Computed values

the reaction SiHI2* → SiHI* + I* on Ni-terminated δ-Ni2Si(100) (axes b < a < c) by optB88-vdW//rev-vdW-DF2 (remark: not checked against measurements) → ΔE_rxn (species adsorbed separately) -0.50 eV
combined attack of HF(aq) and H3O⁺(aq) that cleaves the Si–N bond in silicon nitride modeled as the cluster SiF3-NHSiH3, 1 M pre-complexed etchant, +3 explicit H2O, associative route by ωB97M-V/SMD//B3LYP-D4 (remark: this method missed its lab check; a structure keeps a stray imaginary mode) → Gibbs free energy of the product complex relative to the separated reactants at 25 °C -73.4 kJ mol⁻¹
[1-210] symmetric tilt grain boundary with boundary plane (10-14) in hcp Re by PBEsol + SOC + Landauer transport (remark: the same calculation in r2SCAN missed its lab check) → area-specific resistance 1.22 fΩ m², average electron reflection coefficient 55.4 %, specific Landauer conductance (per unit area) 0.4548 ×10¹⁵ S/m²
TiN(111) with NH adsorbed at 100% of the lattice positions that the next N atoms would occupy, N atom (in C6H18HfN3; bonded to 2 C and Hf; accepting an H bond from N; one of 3 alike) of the adsorbed product of the step N-H* + Hf(NMe2)4 → N-Hf(NMe2)3* + HNMe2, areal coverage of 1.08 per square nanometer by PBEsol ΔSCF on r²SCAN+rVV10 geometries (remark: its lab check passed, but had no case like this; an idealized termination; the product may have lower forms; the hole is probably overscreened in this small cell) → BE(N 1s) relative to the Fermi edge with single-line experimental calibration 398.10 eV, N 1s relative binding energy (substrate line set to zero) 0.66 eV